Simulation summary

[DFT (PBEsol)] As2 Cd1 Co1 Mg1 O8 (P1), (001)-plane biaxial strain: +0.8%: volume per atom = 13 Å^3/atom
[DFT (r2SCAN)] C12H4N2S2 (P-1) (remark: doubtful: it includes the strain energy of another functional's geometry): ΔH_f = 0.2 eV atom⁻¹
[SevenNet-l3i5 (machine-learned potential)] WPt3Se8 (C2/m) (remark: doubtful: it includes the strain energy of another functional's geometry): ΔH_f = -0.3 eV atom⁻¹
[r2SCAN+rVV10] Al4 In1 N12 Sc6 Y1 (Cm) (remark: doubtful: it includes the strain energy of another functional's geometry): ΔH_f = -1.6 eV atom⁻¹
[HSE06+D3] Ti2Sn2S5Se3 (P3m1): computed VBM–CBM gap = 0.7 eV
[DFT (r2SCAN)] Al1 Cd1 Cu3 Mg1 (P6_3mc): ΔH_f = -0.2 eV atom⁻¹
[DFT (r2SCAN)] Fe6CoRh (P-4m2) (remark: doubtful): net spin moment = 2.4 μB per atom
[MACE-MPA-0 (machine-learned potential)] Mg2 O6 Sr1 U1 (R-3): volume per atom = 14 Å^3/atom
[hybrid DFT (HSE06)] NiMoO3 (R-3): mean density of states in a window of roughly ±0.2 eV centred on E_F = 0.215 states/eV per atom, spin polarization near the Fermi level = 96.40 %, maximum local spin moment = 1.645 Bohr magnetons
[hybrid DFT (HSE06)] Co2 Ge1 Mn1 (Fm-3m), (001)-plane biaxial strain: -1.5%: volume per atom = 12 Å^3/atom
[DFT (r2SCAN)] Al1 As1 In3 P3 (P3m1), (0001)-plane biaxial strain: -2.25%: volume per atom = 24 Å^3/atom
[SG4] Pt5 Sn2 (P4/mmm) (remark: without LO-TO splitting): highest-frequency Γ mode without LO–TO splitting = 213 cm-1
[r2SCAN+D3(BJ)] C18H12N2O2 (C2): a = 15.60 angstrom, b = 7.963 angstrom, c-axis lattice parameter = 5.399 angstrom, D_calc = 1.431 g/cc, average nearest-neighbor distance = 1.163 angstrom, β (conventional cell) = 93.79 deg
[DFT (r2SCAN)] Ni5 Pt2 Ru2 (C2/m) (remark: doubtful: it includes the strain energy of another functional's geometry): ΔH_f = 0.1 eV atom⁻¹
[r2SCAN+rVV10] Cl2 Sn1 (Pnma), in the unit cell of SnBr2: average nearest-neighbor distance = 2.635 angstrom, average first-shell bond length around the Cl site = 2.681 angstrom
[r2SCAN+D3(BJ)] O4 Se1 Te1 (C2): harmonic average of the effective mass of holes over crystal directions = 1.030 mₑ
[OFR2] Mg1 O6 Sc2 Si1 (R-3): volume per atom = 10 Å^3/atom
[DFT (PBEsol)] Ba3ZnO4 (Amm2): volume per atom = 21 Å^3/atom
[revTPSS] InAl3As2Bi2 (P3m1) (remark: doubtful: it includes the strain energy of another functional's geometry): ΔH_f = 0.0 eV atom⁻¹
[DFT-LDA] Co1 Fe3 Ir4 Sr8 (R3m): mean density of states in a window of roughly ±0.4 eV centred on E_F = 0.941 states/eV per atom, spin polarization near the Fermi level = -35.34 %, maximum local spin moment = 2.241 Bohr magnetons
[DFT (PBEsol)] Al3 Ir2 Mn1 (P4/mmm), (110)-plane biaxial strain: -2.4%: volume per atom = 13 Å^3/atom
[PET-OMat-S (machine-learned potential)] Hf1 Mn1 Rh1 Ru1 (P-42m): ΔH_f = -0.5 eV atom⁻¹
[DFT (PBEsol)] FeTlO3 (R-3) (remark: doubtful: it relaxed to a cell whose proportions differ from the given one's by over 8%): net spin moment = 0.0 μB per atom
[DFT (PBEsol)] Fe2 Ru1 V1 (P4/mmm): mean density of states in a window of roughly ±0.2 eV centred on E_F = 1.065 states/eV per atom, average electron speed at the Fermi level = 3.722 10⁵ m/s, spin polarization near the Fermi level = -22.60 %, maximum local spin moment = 1.244 Bohr magnetons, E_MCA (positive: easy axis, negative: easy plane) = -0.053 meV atom⁻¹, magnetocrystalline anisotropy energy density (positive for an easy axis) = -0.721 MJ/m³